DFT results

Calculations on the Fe_Ga–N_i pair in GaN (charge +2, spin 2, about C1 symmetry, nucleus: Ga with 4 N at 1.93 to 1.97 Å, 3.19 Å from the atom with the most spin) with HSE06 (remark: may be spin-contaminated) yield a CQ(⁶⁹Ga) of 8.34 MHz, a quadrupolar asymmetry parameter ηQ of 0.84, an atomic spin population (Voronoi partitioning) of 0.009 electrons, a s-orbital spin population in the atom's PAW sphere of 0.002 electrons, a p-orbital spin population in the atom's PAW sphere of 0.005 electrons and an integrated d spin density inside the atomic PAW sphere of 0.003 electrons.

With r2SCAN on HSE06 geometries, we obtain for Be on Ga's site next to Sn on Ga's site in β-Ga2O3 [C2/m] (charge +1, spin 1/2, on the Ga site with 4 O at a mean 1.84 Å and the Ga site with 6 O at a mean 2.00 Å, about Cs symmetry, nucleus: Ga with 4 O at 1.83 to 1.88 Å, 3.36 Å from the atom with the most spin, mean of 2 alike) a CQ(⁶⁹Ga) of 20.6 MHz and an atomic spin population (Voronoi partitioning) of 0.000 electrons.